Simulation summary

Mg2IrPt (space group P4/mmm) was studied in DFT (r2SCAN), where its reflectivity for light of wavelength 450 nm equals 57 %, its reflectivity for light of wavelength 550 nm equals 67 %, its reflectivity for light of wavelength 633 nm equals 68 % and its reflectivity for light of wavelength 650 nm equals 68 %.

Zr4MnGa3 (space group Pmm2) was studied in DFT (r2SCAN), where its cell volume per atom equals 19 Å³ per atom.

Within DFT (r2SCAN), Sc3IrAu2 (space group P4/mmm) is found to have a reflectivity for light of wavelength 450 nm of 28 %, a reflectivity for light of wavelength 550 nm of 35 %, a reflectivity for light of wavelength 633 nm of 52 % and a reflectivity for light of wavelength 650 nm of 55 %.

Within DFT (r2SCAN), Zr4Nb2Ga3C3 (space group C2/c) is found to have a cell volume per atom of 16 Å³ per atom.

Within DFT (r2SCAN), ScRh2Zn (space group P4/mmm) is found to have a CIELAB lightness of 75, a color coordinate a* of -1, a b* coordinate in CIELAB colour space of -2 and a colour coordinate C* (CIELAB) of 2.

Within r2SCAN+SOC, C6H16N2O6P2Pb (space group C2/c) is found to have a valence-band spin splitting of 0.00 meV, a VB spin-splitting coefficient α of 0.00 eV Å, a spin splitting of the conduction band of 0.00 meV and a spin-splitting parameter α of the conduction band of 0.00 eV Å.

C16H15NO8 (space group P-1) was studied in r2SCAN+rVV10, where its electron band mass equals 3.00 m0.

Within r2SCAN+rVV10, Ge5Te6 (space group R-3m) is found to have a bulk resistivity times mean free path along the axis where the product is largest of 33.9 ×10⁻¹⁶ Ω m².

C4H12Cl9NW3 (space group P-3m1) was studied in r2SCAN+rVV10, where its total magnetic moment per atom equals 0.0 μ_B/atom.

K2BaCe3O8 (space group R3m) was studied in DFT (r2SCAN), where its cell volume per atom equals 19 Å³ per atom.

TlInF2 (space group P4mm) was studied in r2SCAN+rVV10, where its density of states effective mass for electrons equals 0.56 m0, its conduction band effective density of states Nc at 300 K equals 1.1e+19 cm^-3, its energy difference between the first and second conduction bands equals 0.00 eV, its mh* equals 0.60 m0, its hole density-of-states effective mass equals 0.76 m0 and its Nv at 300 K equals 1.6e+19 cm^-3.

Ni4Cu9Al11 (space group Cmmm) was studied in DFT (r2SCAN), where its ε″ (interband, 3 eV) equals 14 and its ε″ (interband, 5 eV) equals 7.3.